* orthorhombic NbTaTiC3 (010) [Imm2, no. 44], film thickness 4.4 Å: r2SCAN (remark: doubtful: it includes the strain energy of another functional's geometry) surface energy per unit area 1.8 J/m2
* MoSiC2 [P3m1], neutral Mo vacancy (site 2 of 2), 32-atom cell: rSCAN N(E) within ~0.4 eV of E_F 0.406 states/eV per atom
* rhombohedral ZrHf2CN (11-20) [R3m, no. 160], film thickness 9.7 Å: r2SCAN N(E) within ~0.2 eV of E_F 0.663 states/eV per atom
* O1-CoO2, 2D form, 1-layer: rev-vdW-DF2 N(E) within ~0.2 eV of E_F 0.757 states/eV per atom, spin polarization ratio near the Fermi energy -74.90 %, largest on-site spin moment 0.755 μB
* orthorhombic PbSe [Cmcm, no. 63], arsenic-for-selenium substitution, 1/12 substitution: PET-OMat-S (machine-learned potential) (remark: doubtful: it includes the strain energy of another functional's geometry) substitution energy 1.6 eV
* rhombohedral ordered In0.6Al0.4P0.8As0.2 (11-20) [R3m, no. 160], film thickness 4.0 Å: PBEsol+D3(BJ) conduction band minimum below the vacuum level 3.5 eV
* orthorhombic Ta2HfGe2Si4 (001) [C222, no. 21], film thickness 6.7 Å: PET-OMat-S (machine-learned potential) surface energy per unit area 2.1 J/m2
* rhombohedral AlFe2BiO6 [R3, no. 146], neutral bismuth vacancy, supercell of 40 atoms: r2SCAN+rVV10 calculated largest spacing between adjacent energy levels near the Fermi level 0.626 eV, calculated HOMO-LUMO gap 0.000 eV